Simulation summary

GGA-PBE gives RuOs [No. 65] (in the RuFe lattice) a calculated band gap of 0.00 eV.
PBE0@PBE gives In$_2$GaAlO$_6$ [No. 187] (under biaxial strain of +1% in the (0001) plane) a calculated band gap of 3.79 eV.